Computed values

trigonal CHfNW (space group P3m1, trigonal), fluorine on the carbon site, 1 in every 9 substituted; r2SCAN+SOC; density of states within about 0.4 eV of the Fermi level: 0.318 states/eV per atom
La2CdSnO6 (space group P21/c); MACE-MPA-0+D3(BJ) (machine-learned potential) (remark: without LO-TO splitting); highest zone-center phonon frequency: 606 cm⁻¹